Calculated properties

Compound & System & Method & Remark & Result \\
\hline
parallel-stacked HfSe₂ (top)/ZrSe₂ (bottom) bilayer in the AbC AbC configuration & atomic planes listed from the bottom, A/B/C for anions, layers strained to share one in-plane unit cell & rev-vdW-DF2 & not checked against measurements & calculated bandgap energy 0.3 eV \\
Cu₂O(100) with 5.6 bridging OH/nm² (model of native copper oxide) & reaction Mo(C6H6)2 → Mo(C6H6)* + C6H6, 10 Pa gas pressure, 1.43 nm² cell & transition-state theory on r²SCAN+rVV10 & this method missed its lab check on sticking probabilities; a higher saddle may lie on the way; a lower path may exist; an unconfirmed saddle; its electronic state is in doubt; with estimated vibrations & Arrhenius activation energy for reaction from the adsorbed state (250 °C) 1.67 eV; lg(A/s⁻¹) for the forward reaction of the adsorbed reactant, T = 250 °C 13.6; log10 of the first-order rate constant for reaction of the adsorbed species, in s⁻¹, at 250 °C -2.6 \\
gaseous CoCl2(NH3) & name: amminedichlorocobalt & ωB97X-D3(BJ) & - & distance from the cobalt centre to a ligand chlorine atom 2.156 Å; r(Co-N) 2.090 Å; Cl-Co-Cl bond angle 154 °; narrowest Cl–Co–N angle 101 °; maximum Cl-Co-N angle 105 ° \\
pair of neutral V and La atoms in vacuum & positive sign corresponds to δ+ on La, lowest electronic state obtained & scalar-relativistic r²SCAN & - & dipole moment μ at an interatomic distance of 2.2 Å 3.62 D \\
dissociative (e,2e) reaction of gas-phase FeBr₂ leading to neutral FeBr and the Br⁺ ion & - & ωB97M-V//ωB97X-D3(BJ) & not checked against measurements; a ground state's spin is unsure & reaction threshold energy from thermochemistry at 0 K 15.83 eV \\
fluorinated β-Ga₂O₃(010) with 11.6 F/nm² & reaction Ga(OiPr)* + 2 F* → Ga vacancy + GaF2(OiPr)(g) at a top Ga atom (originally bonded to 3 F and 2 O), 1.37 nm^2 surface supercell & r²SCAN+rVV10 & not checked against measurements; the surface is metastable, as it has a lower form & desorption energy of the etching product 5.59 eV \\
gaseous MoH(OB(OSiH3)2)(MeCp)(CO)(NO) & - & ωB97X-D3(BJ) & - & permanent electric dipole moment (μ) 4.14 D \\
low-density amorphous InGaZnO₄ (5.53 g/cm³) & O atom (bonded to 1 In, 2 Ga and 1 Zn; 2.46 Å from the defect) at interstitial H (charge -1; as H on metal; nearest metals Ga at 1.6 Å, Zn at 2.0 Å, Ga at 2.6 Å, Zn at 3.1 Å and In at 3.2 Å) & LAK on r²SCAN geometries & such values missed their lab check; a learned potential made the glass; usually not the lowest form at this charge & ¹⁷O quadrupolar coupling constant C_Q -1.73 MHz \\
gas-phase reaction Al(CH3CH(CH2)CH3)2(acac) → AlH(CH3CH(CH2)CH3)(acac) + CH3C(CH2)CH3 & acac: acetylacetonate & transition-state theory on ωB97M(2)//PBE0-D3(BJ) with Lindemann falloff & the same calculation in ωB97M-V missed its lab check on main-group rates & log10(k_uni/s⁻¹) at 300 °C, 100 Pa N₂ buffer gas -5.4 \\
amorphous In₂O₃ (a-In₂O₃) & O atom (neighbours In at 2.13 Å (which has 5 O), In at 2.24 Å (5 O), In at 2.29 Å (5 O), In at 2.52 Å (6 O); 2.71 Å from the defect) at an O vacancy (charge +2; the missing O was bonded to 3 In; nearest metals In at 2.2 Å, In at 2.4 Å, In at 2.6 Å, In at 3.2 Å and In at 3.6 Å) & LAK ΔSCF on r²SCAN geometries & not checked against measurements; a learned potential made the glass; without the cell's charged background, about 0.2 eV higher per unit of positive charge & O 1s core-level binding energy shift relative to the O average in the defect-free film 0.25 eV \\
antiparallel bilayer of Bi2Se3 on InSe in AbbA BaCbA stacking & atomic planes listed from the bottom, A/B/C for anions, layers strained to share one in-plane unit cell & rev-vdW-DF2 & not checked against measurements & electrostatic potential jump from the vacuum below to the vacuum above 19.3 mV; rigid-layer shear (C) mode frequency 10.1 1/cm; interlayer breathing mode of rigid layers 22.0 1/cm \\
bare (0001) face of ruthenium & reaction [C5HF6O2]* + Ru(EtCp)2 → EtCp* + [C5HF6O2]Ru(EtCp)* (Ru(EtCp)2 = bis(ethylcyclopentadienyl)ruthenium) at a full inhibitor layer of hexafluoroacetylacetone (enol) (bound by Hhfac → C5HO2F6* + ½ H2; 2.5 per nm²), 10 Pa gas pressure, 1.57 nm² cell & transition-state theory on rev-vdW-DF2//r²SCAN+rVV10 & not checked against measurements; from a constrained structure, not a true saddle; its electronic state is in doubt; the final products' energy is unknown; with estimated vibrations & log10 of the site-normalised net rate (s⁻¹) at 150 °C, parallel reactions not considered -68.8; log10 of the site-normalised net rate (s⁻¹) at 250 °C, parallel reactions not considered -56.0; log10 of the site-normalised net rate (s⁻¹) at 350 °C, parallel reactions not considered -47.2 \\
dissociative (e,2e) reaction of gas-phase SnH₂Br₂ leading to neutral SnH₂Br and the Br⁺ ion & - & PBE0-D3(BJ)//ωB97X-D3(BJ) & not checked against measurements & reaction threshold energy from thermochemistry at 0 K 15.05 eV \\
α-cristobalite SiO₂(101) slab with single (Q3) silanols at a coverage of 4.9 nm⁻² & N atom (in C11H24N3Zr; bonded to 2 C and Zr; accepting an H bond from O; one of 2 alike) of reacted ZrCp(NMe2)3 (turned into C11H24N3Zr (with H from the slab, on O)), at a coverage of 0.61/nm² & r²SCAN+rVV10 & other products may be lower & shortest N–C bond length 1.45 Å; longest N-C bond distance 1.46 Å; bond length d(N-Zr) 2.19 Å; hydrogen-bond distance to the H of the donor O–H group 1.69 Å; z coordinate relative to the highest non-hydrogen atom of the slab without adsorbate 1.8 Å \\
the reaction Si2* → 2 Si* on Al/Co-terminated CoAl(110) & - & RPBE//rev-vdW-DF2 & - & activation energy from the adsorbed reactant 0.48 eV \\
otherwise clean Si0.5Ge0.5(001)-2×1, strained to the lattice of Si (−2.0%) & reaction H* + H* → H2(g) (recombinative desorption) at the two atoms of one dimer (Ge-H and Ge-H), 2.36 nm² cell & RPBE//r²SCAN+rVV10 & not checked against measurements; one random arrangement of the alloy; other bonds change too; the surface rearranged as it relaxed & reaction energy to the separated products 0.66 eV; ΔE(ads. products), pre-desorption reaction energy 0.69 eV; energy needed to release the adsorbed product into the gas phase -0.03 eV \\
gaseous Mn(OH) & name: hydroxomanganese & ωB97M-V//ωB97X-D3(BJ) & - & spin multiplicity of the ground state 7 \\
amorphous In-Ga-Zn-O (In:Ga:Zn = 1:4:1) & O atom (neighbours Ga at 1.87 Å (which has 4 O), Ga at 1.91 Å (4 O), Ga at 1.95 Å (4 O); 2.6 Å from the defect) at an O vacancy (charge +1; the missing O was bonded to 3 Ga; nearest metals Ga at 1.7 Å, Ga at 2.0 Å, Ga at 2.1 Å, Ga at 2.8 Å and Ga at 3.4 Å) & LAK on r²SCAN geometries & a learned potential made the glass; this form is never the stable one in HSE06 & s-projected atomic spin population (PAW sphere) 0.005 electrons; p-electron spin moment of the atom within its PAW sphere 0.041 electrons \\
interstitial hydrogen at the coincidence interface joining Si-terminated NiSi₂(111) and Ta-terminated WC-type TaN(0001) & solute coverage 1 atom per 0.88 nm², 7:12 coincidence cell, 10.9° rotation, TaN strained -1% and -1% & r2SCAN & this method missed its lab check; an idealized interface, with no sites tried inside the TaN; the host has moments that may be an artifact; the conductor would break within itself first & free-surface minus interface segregation energy per solute atom (Rice-Wang, negative = embrittling), with the solute on the NiSi₂ fracture surface -0.16 eV; areal change in work of separation caused by the solute (negative if embrittling), solute on the NiSi₂ fracture surface -0.03 J/m² \\
5-layer stack of MoS2 in AbA BcB CbC BcB CaC stacking & stacking notation starts at the bottom, capitals mark anions & optB86b-vdW & not checked against measurements & electrostatic potential offset of layer 2 relative to layer 1 (averaged over each layer's atoms, layers labelled from the bottom) -50.2 mV; electrostatic potential offset of layer 3 relative to layer 2 (averaged over each layer's atoms, layers labelled from the bottom) -1.4 mV; electrostatic potential offset of layer 4 relative to layer 3 (averaged over each layer's atoms, layers labelled from the bottom) 0.0 mV; electrostatic potential offset of layer 5 relative to layer 4 (averaged over each layer's atoms, layers labelled from the bottom) -64.9 mV \\
aqueous acid–base equilibrium [Sb(H₃SiO₄)(OH)₂(H₂O)] ⇌ H⁺ + [Sb(H₂SiO₄)(OH)₂(H₂O)]⁻ & ligand, in any protonation state: silicate & LC-ωPBE-D3(BJ)/SMD//B3LYP-D4 with no outer waters and a literature proton hydration energy & the same calculation in ωB97M-V/SMD missed its lab check; the method's mean absolute error on like measurements is 4.1 log units & acidity constant pK_a at 25 °C 13.3 \\
gaseous MoCl2(NCMe)2⁺ & quartet, cation of: bis(acetonitrile)dichloromolybdenum & ωB97X-D3(BJ) & - & Hirshfeld charge on Mo 0.68 e; Hirshfeld net atomic charge on each chlorine -0.16 e; Hirshfeld charge on each acetonitrile ligand 0.32 e; Hirshfeld spin density on Mo 2.50; Hirshfeld spin population per Cl atom 0.14; Hirshfeld spin population on each acetonitrile ligand 0.11 \\
gas-phase reaction SbMe3 + NH3 → SbMe2(NH2) + CH4 & - & transition-state theory on CCSD(T)//PBE0-D3(BJ) & not checked against measurements; the barrier from the reactants' complex may be much higher & log10 of the pseudo-first-order rate constant in s⁻¹ at 100 Pa of co-reactant and 200 °C -19.2; log10 of the pseudo-first-order rate constant in s⁻¹ at 100 Pa of co-reactant and 300 °C -15.3; log10 of the pseudo-first-order rate constant in s⁻¹ at 100 Pa of co-reactant and 400 °C -12.5 \\
pair of neutral F and Sc atoms in vacuum & b = 0 trajectory on the lowest electronic state found, as a function of relative translational energy & scalar-relativistic Hartree-Fock & not checked against measurements & distance of closest approach at 1 eV 1.381 Å; distance of closest approach at 3 eV 1.327 Å; distance of closest approach at 10 eV 1.200 Å; distance of closest approach at 30 eV 1.006 Å; distance of closest approach at 100 eV 0.765 Å; distance of closest approach at 300 eV 0.574 Å \\
surface reaction MoF₆(ads) + SiH₃(ads) → MoF₅(ads) + SiH₃F(ads) on Si-terminated Mo₃Si(110) & - & r²SCAN+rVV10//rev-vdW-DF2 & this method puts whole depositions too far uphill & reaction energy at infinite separation of the adsorbed species -1.41 eV \\
an interstitial O2 molecule in amorphous In-Ga-Zn oxide (In:Ga:Zn = 3:2:1) & at a site beside a void where it rests at charge 0 as a triplet O2 molecule, with O bonded to no metal, and O bonded to no metal & HSE06 & a learned potential made the glass; not checked against measurements, and a related check on crystals missed; one site in one model & (0/-2) CTL below the CBM 0.26 eV; (0/-1) CTL below the CBM 0.59 eV; (-1/-2) CTL below the CBM -0.06 eV \\
ZrO₂ (polar orthorhombic Pca2₁) doped with Ba on 3.12% of the cation sublattice and charge-balanced by vacancies on 1.56% of O sites & (001) film, equibiaxial strain -1%, one SQS realization, cell contents Zr₃₁BaO₆₃ & PBEsol & not checked against measurements & a-axis length 5.223 Å; b lattice parameter 5.002 Å; c-axis lattice constant 5.132 Å \\
non-crystalline Al₂O₃ & one N2 molecule, bottleneck of one cell, d(center–nearest atom) = 1.65 Å in the unperturbed host, guest–host d_min = 1.89 Å for N···Al & rev-vdW-DF2 on r²SCAN+rVV10 geometries & not checked against measurements; a learned potential made the glass; bonds of the glass change; for the intact gas, which may also react with the glass; the gas only turns or shifts at the saddle; the gas is partly an ion, which semilocal DFT favours; a lower path may be missing & permeation activation energy EP (maximum along the most favorable pathway through the glass, measured from the free gas) 5.34 eV; ETS − E_min for diffusion (TS: highest point of the easiest path through the glass, min: lowest-energy site) 4.64 eV \\
pair of neutral Sc and Zr atoms in vacuum & spin-polarized (unrestricted), lowest state found & scalar-relativistic r²SCAN & - & twice the total spin projection (2S_z) at 0.25 Å 1; twice the total spin projection (2S_z) at 0.3 Å 5; twice the total spin projection (2S_z) at 0.35 Å 3; twice the total spin projection (2S_z) at 0.4 Å 3; twice the total spin projection (2S_z) at 0.45 Å 3; twice the total spin projection (2S_z) at 0.5 Å 1 \\
Bi-atom interstitial in amorphous SiCN:H film material with hydrogen concentration of 39 at.% & electron chemical potential at midgap & HSE06 on r²SCAN geometries & not checked against measurements; the glass is a bond-switching model & thermodynamically stable charge state 0.00 e \\
gas-phase reaction Ga(OiPr) → Ga(OH) + propene & - & transition-state theory on CCSD(T)//PBE0-D3(BJ) & not checked against measurements & log10(k∞/s⁻¹) at 200 °C -16.0; log10(k∞/s⁻¹) at 300 °C -10.7; log10(k∞/s⁻¹) at 400 °C -7.0 \\
cubic diamond (C) & O substitutional, lowest formation energy configuration for each q & r2SCAN & the spin is unsure & defect relaxation volume for q = 0 4.3 Å³; minimum dE_f/dε over defect orientations for biaxial tensile strain in the (001) plane, charge state 0 -271 meV/%; maximum dE_f/dε over defect orientations for biaxial tensile strain in the (001) plane, charge state 0 -102 meV/%; rate of change of the formation energy with uniaxial-stress tensile strain along [110], q = 0, lowest value over orientations -155 meV/%; strain derivative of the defect formation energy for uniaxial stress along [110] (tensile strain positive), charge state 0, maximum over defect orientations 54 meV/% \\